First-principles data

LaFeAl₄ [Pmma], (001) surface, 6.9 Å thick film by PBEsol → net magnetic moment 0.3 μB/atom
Cs₂NiBr₅ [I4mm], (100) surface, 18.8 Å thick film by HSE06 → net magnetic moment 0.1 μB/atom
Y2Co2Ga [Cmmm], (100) surface, 5.6 Å film by PBEsol → net magnetic moment 0.3 μB/atom
Dy2Pd2Cd [P4/mbm] by PBEsol+U → net magnetic moment 2.1 μB/atom
La₂CoCuO₆ [R-3], (11-20) surface, 8.2 Å thick film by r2SCAN+rVV10 (remark: doubtful) → net magnetic moment 0.3 μB/atom
MnFe₃Ni₂ [C2/m], (001) surface, 10.4 Å thick film by PBEsol (remark: doubtful) → net magnetic moment 1.5 μB/atom
MnSn4Te5 [I4], (110) surface, 13.8 Å film by EV93 (remark: not the ground state) → net magnetic moment 0.5 μB/atom
CaFeNiAs₂, slab cut parallel to the (100) plane, roughly 8 Å in thickness, outermost As sites occupied by Sb by HSE06 → net magnetic moment 0.6 μB/atom
Cs₂IrOCl₅ [Cmcm], (001) surface, 17.3 Å thick film by HISS → net magnetic moment 0.2 μB/atom
Co2NiGa3 [P4/mmm], (110) surface, 7.9 Å film by r2SCAN+rVV10 → net magnetic moment 0.3 μB/atom
Hf₃TaMn₂Au₁₈ [I4mm] by PBEsol → net magnetic moment 0.4 μB/atom
MgFe₄Rh₅ [P4/mmm], (110) surface, 8.4 Å thick film by LDA → net magnetic moment 1.6 μB/atom
SrAgCrTe3 [P21/m], (001) surface, 9.4 Å film by BEEF-vdW → net magnetic moment 0.5 μB/atom
VCo3 [Pm-3m], (111) surface, 10.0 Å film by vdW-DF2 (remark: doubtful) → net magnetic moment 0.5 μB/atom
Fe₃Co₂ [P4/mmm] by HSE06 → net magnetic moment 2.5 μB/atom
W₂Fe₃P [P6₃/mmc], (10-10) surface, 8.2 Å thick film by HSE06 → net magnetic moment 1.3 μB/atom